Computed values

[PBE+D3(BJ)] wurtzite SiC: calculated electronic band gap = 2.28 eV [experiment: band gap 3.33 eV (2H)]
[SCAN] L12 AuCu₃: calculated electronic band gap = 0.00 eV [experiment: band gap 0 eV (a metal, no gap)]
[HSE06 hybrid DFT] antifluorite Na₂S, at 3 GPa: calculated electronic band gap = 3.87 eV
[rSCAN] wurtzite AlN (space group P63mc), at 20 GPa: calculated electronic band gap = 5.64 eV [experiment: AlN (wurtzite, P63mc) at ambient pressure: band gap 6.02 eV (298 K)]